Computed values

| formula | space group | system | theory | remark | top zone-centre optical mode [cm-1] |
|---|---|---|---|---|---|
| monoclinic Pb7 Sn3 | #12 | -1% (001) biaxial strain | r2SCAN | without LO-TO splitting | 75 |
| monoclinic Ni1 Pt1 Se4 | #12 | at the lattice parameters of PtNiS4 | r2SCAN+D3(BJ) | without LO-TO splitting | 297 |
| tetragonal Cu2 S4 V1 | #111 | +1.6% (001) biaxial strain | optB88-vdW | without LO-TO splitting | 450 |
| rhombohedral Ge4 Pb1 Si3 | #160 | under biaxial strain of -2.25% in the (0001) plane, other dimensions fixed | PBEsol | without LO-TO splitting | 397 |
| trigonal ordered In0.5Ga0.5As0.75Sb0.25 | #156 | +0.5% (0001) biaxial strain | PBEsol | without LO-TO splitting | 244 |
| orthorhombic Mo1 N2 Ta1 | #51 | - | PBEsol | without LO-TO splitting | 610 |
| rhombohedral Ca1 Ga2 Zn1 | #166 | - | PBEsol | without LO-TO splitting | 211 |
| In3Te4 | R-3m | +0.75% uniaxial strain along [1-100] | r2SCAN+D3(BJ) | without LO-TO splitting | 158 |
| ZrGaAl | Pmma | - | PET-MAD-S 1.6 (machine-learned potential) | doubtful: it relaxed to a cell whose proportions differ from the given one's by over 8%; without LO-TO splitting | 437 |
| hexagonal Cu2 La1 Pt3 | #191 | - | PBEsol | without LO-TO splitting | 278 |
| rhombohedral Ga1 O3 Sc1 | #161 | - | PBEsol | without LO-TO splitting | 644 |
| ZrAgCu | I4mm | - | PBEsol | without LO-TO splitting | 213 |